Calculated properties

At the r2SCAN+rVV10 level, a surface N atom (bonded to H and Si, and to Si of the adsorbate; donating an H bond to N; level with the adsorbate-free surface's top heavy atom) beside the adsorbed product of the step N-H* + SiMe3Cl → N-SiMe2Cl* + CH4 on β-Si3N4 (0001) with surface densities of 6.0 nm⁻² for NH2 and 6.0 nm⁻² for NH (at a coverage of 0.67/nm²) (remark: the product may have lower forms) shows a bond distance R(N–H) of 1.03 Å, a bond distance R(N–Si) of 1.72 Å, a nitrogen–silicon bond distance to the adsorbate of 1.70 Å and a H···acceptor distance of the hydrogen bond donated to N of 1.83 Å. At the r2SCAN+rVV10 level, an N atom (bonded to 2 H and C, and to Si of the surface) of intact adsorbed BuNH2 on dried amorphous SiO2, with strained, exposed Si and 1.4 free OH per nm² (coverage 0.69 per nm²) (remark: one small patch, and a learned potential made the glass; the surface is metastable, as it has a lower form) shows a bond distance R(N–H) of 1.02 Å, a bond distance R(N–C) of 1.50 Å, an adsorbate–substrate bond distance d(N–Si) of 1.89 Å and a height z (z = 0 at the top heavy atom of the adsorbate-free surface) of 0.2 Å.